DFT results

Calculations on the band of the O-H stretch of weakly hydrogen-bonded OH bonded to Si (one mode per cell) at the reacting site after the step O-HfCl3* + H2Se → O-HfCl2(SeH)* + HCl (earlier: HfCl4 binds at O-H and loses Cl as HCl) on low-cristobalite SiO2(101) (single-silanol coverage: 4.9 nm⁻²) (A_cell = 1.6 nm²) with PBEsol (remark: such values missed their lab check in r2SCAN+rVV10; the product may have lower forms) yield a harm. freq. of 3198 1/cm.